{"formula": "amorphous indium zinc oxide with an atomic In:Zn ratio of 1:1", "case": "O atom (neighbours Zn at 2.04 Å (which has 5 O), In at 2.11 Å (6 O), In at 2.18 Å (3 O), In at 2.23 Å (6 O); 3.4 Å from the defect) at an O vacancy (charge 0; the missing O was bonded to 2 In and 2 Zn; nearest metals In at 1.4 Å, Zn at 1.7 Å, In at 2.6 Å, Zn at 2.7 Å and Zn at 3.0 Å), broadened by 1 eV, energy scale aligned to the experimental peak of ZnO", "xc": "LAK with a full core hole on r2SCAN geometries", "remark": "not checked against measurements; a learned potential made the glass; it may ionize in a larger cell", "O K-edge XANES peak height (absolute cross section, peak 1 of 2) [Mb]": 1.09, "O K-edge XAS peak cross-section (peak 2 of 2) [Mb]": 0.68}
{"formula": "bare Rh(111) surface", "case": "C atom (in CH2O; bonded to 2 H and O, and to Rh of the surface) of the adsorbed product of the step OMe* → H2C=O* + H* (earlier: OMe is adsorbed alone), coverage 1.01 × 10¹⁴ cm⁻²", "xc": "r2SCAN+rVV10", "remark": "the product may have lower forms", "internuclear distance of the carbon-hydrogen bond [Å]": 1.09, "internuclear distance of the carbon-oxygen bond [Å]": 1.38, "length of the C-Rh bond to the substrate [Å]": 2.06, "vertical offset Δz from the highest non-H atom of the pre-adsorption surface [Å]": 2.0}
{"formula": "aqueous [Ru(CH2N5)2(H2O)4]", "case": "octahedral, singlet, ligand bound by 2 ring N; ligand, in any protonation state: 5-aminotetrazolate", "xc": "ωB97M-V/SMD//B3LYP-D4 with no outer waters", "highest occupied MO energy [eV]": -7.633, "E(LUMO) (may correspond to a diffuse state) [eV]": 0.684, "gas-to-solution transfer energy (continuum solvent model) [kJ mol⁻¹]": -180.6, "dipole moment μ [D]": 14.85}
{"formula": "protolytic ligand substitution of Al(CH3)3(g) with CH3C(O)OH(g) that produces Al(CH3C(O)O)(CH3)2(g) and releases CH4(g)", "xc": "ωB97X-D3(BJ)", "Al–O internuclear separation for the new bond in the first-listed product [Å]": 1.92, "Mayer bond order of the first product's new aluminum–oxygen bond": 1.21, "q_Al (Hirshfeld, product 1) [e]": 0.55, "H-C distance (new bond, second product) [Å]": 1.10, "Mayer bond order between the newly bonded H and C atoms in the second product": 1.00}